| Compound | Space group | Functional | Result |
|---|---|---|---|
| trigonal Ta3TeI7 | P3m1 | r2SCAN+rVV10 | average Ta Bader charge 1.27 e; average Te Bader charge -0.53 e; average I Bader charge -0.47 e |
| tetragonal Ti2VCo | P4/mmm | DFT (r2SCAN) | average Ti Bader charge 1.03 e; average V Bader charge -0.56 e; average Co Bader charge -1.50 e |
| tetragonal Sr2Cu4Sb3As | P-4m2 | DFT (r2SCAN) | average Sr Bader charge 1.42 e; average Cu Bader charge -0.09 e; average Sb Bader charge -0.61 e; average As Bader charge -0.64 e |
| Zr2Ni2In | P4/mbm | DFT (r2SCAN) | average Zr Bader charge 1.50 e; average Ni Bader charge -1.26 e; average In Bader charge -0.48 e |
| orthorhombic Sr4Pd3Zn | Pmm2 | DFT (r2SCAN) | average Sr Bader charge 1.28 e; average Pd Bader charge -1.44 e; average Zn Bader charge -0.81 e |
| tetragonal La2TiIr3Ge4 | P-4m2 | DFT (r2SCAN) | average La Bader charge 1.60 e; average Ti Bader charge 1.31 e; average Ir Bader charge -1.33 e; average Ge Bader charge -0.13 e |
| Mg3Zn2Ga | Cmmm | DFT (r2SCAN) | average Mg Bader charge 1.54 e; average Zn Bader charge -1.47 e; average Ga Bader charge -1.69 e |
| tetragonal Ti8Si | I4/mmm | DFT (r2SCAN) | average Ti Bader charge 0.25 e; average Si Bader charge -2.01 e |
| cubic La3CoSb | Pm-3m | r2SCAN+rVV10 | average La Bader charge 1.05 e; average Co Bader charge -1.29 e; average Sb Bader charge -1.86 e |
| tetragonal Ca5Rh2Bi | I4/mcm | DFT (r2SCAN) | average Ca Bader charge 1.27 e; average Rh Bader charge -2.08 e; average Bi Bader charge -2.18 e |
| orthorhombic BaPd2Bi | Pmmn | r2SCAN+rVV10 | average Ba Bader charge 1.29 e; average Pd Bader charge -0.55 e; average Bi Bader charge -0.19 e |
| rhombohedral Sc4Ru2GaSn | R-3m | DFT (r2SCAN) | average Sc Bader charge 1.48 e; average Ru Bader charge -1.81 e; average Ga Bader charge -1.12 e; average Sn Bader charge -1.19 e |
| monoclinic Cu2NiSe3 | Cc | DFT (r2SCAN) | average Cu Bader charge 0.49 e; average Ni Bader charge 0.53 e; average Se Bader charge -0.50 e |
| NiSn(PO4)2 | P21/m | r2SCAN+U | average Ni Bader charge 1.45 e; average Sn Bader charge 2.70 e; average P Bader charge 3.87 e; average O Bader charge -1.49 e |
| monoclinic LaMnSi2 | P2_1/m | DFT (r2SCAN) | average La Bader charge 1.41 e; average Mn Bader charge 0.35 e; average Si Bader charge -0.88 e |
| orthorhombic YAgZn2 | Cmcm | DFT (r2SCAN) | average Y Bader charge 1.67 e; average Ag Bader charge -0.92 e; average Zn Bader charge -0.37 e |
| monoclinic CsRb2UO4 | C2/m | r2SCAN+U | average Cs Bader charge 0.81 e; average Rb Bader charge 0.82 e; average U Bader charge 2.72 e; average O Bader charge -1.29 e |
| tetragonal CaAgSF | P4/nmm | DFT (r2SCAN) | average Ag Bader charge 0.30 e; average Ca Bader charge 1.64 e; average S Bader charge -1.08 e; average F Bader charge -0.86 e |
| monoclinic C13H16O3Si | Cc | r2SCAN+rVV10 | average H Bader charge 0.05 e; average Si Bader charge 2.90 e; average C Bader charge -0.01 e; average O Bader charge -1.17 e |
| monoclinic Bi4Ti3O12 | Cc | DFT (r2SCAN) | average Bi Bader charge 2.00 e; average Ti Bader charge 2.31 e; average O Bader charge -1.24 e |
| CaMnB4 | Cmmm | DFT (r2SCAN) | average Ca Bader charge 1.35 e; average Mn Bader charge 0.77 e; average B Bader charge -0.53 e |
| trigonal AcPdPt2Ga2 | P-3m1 | DFT (r2SCAN) | average Ac Bader charge 1.81 e; average Pd Bader charge -0.27 e; average Pt Bader charge -1.34 e; average Ga Bader charge 0.57 e |
| CrSn2F11 | Iba2 | r2SCAN+U | average Cr Bader charge 2.13 e; average Sn Bader charge 2.89 e; average F Bader charge -0.72 e |
| tetragonal La5SbSe4 | I4/mmm | r2SCAN+rVV10 | average La Bader charge 1.55 e; average Sb Bader charge -1.65 e; average Se Bader charge -1.52 e |
| tetragonal TiPdAg2 | P4mm | DFT (r2SCAN) | average Ti Bader charge 1.27 e; average Pd Bader charge -0.78 e; average Ag Bader charge -0.24 e |
| tetragonal Y3Mg4 | I4/mmm | DFT (r2SCAN) | average Mg Bader charge -0.45 e |
| hexagonal Ca2Rh12Si7 | P-6 | DFT (r2SCAN) | average Ca Bader charge 1.41 e; average Rh Bader charge -0.73 e; average Si Bader charge 0.85 e |
| triclinic C15H9BrN2O3S | P-1 | r2SCAN+rVV10 | average C Bader charge 0.13 e; average H Bader charge 0.10 e; average O Bader charge -0.72 e; average N Bader charge -0.45 e; average S Bader charge 0.30 e; average Br Bader charge -0.02 e |
| rhombohedral K3Na3Nb8O15(PO4)5 | R32 | DFT (r2SCAN) | average K Bader charge 0.89 e; average Na Bader charge 0.91 e; average Nb Bader charge 2.89 e; average P Bader charge 3.89 e; average O Bader charge -1.37 e |
| triclinic AuGaTe2 | P1 | r2SCAN+rVV10 | average Au Bader charge -0.34 e; average Ga Bader charge 0.71 e; average Te Bader charge -0.19 e |
| monoclinic SrLa2IrO6 | P2_1/c | DFT (r2SCAN) | average Sr Bader charge 1.56 e; average La Bader charge 2.13 e; average Ir Bader charge 1.74 e; average O Bader charge -1.26 e |
| monoclinic KSrBeCl5 | C2/c | r2SCAN+rVV10 | average K Bader charge 0.88 e; average Sr Bader charge 1.63 e; average Be Bader charge 1.73 e; average Cl Bader charge -0.85 e |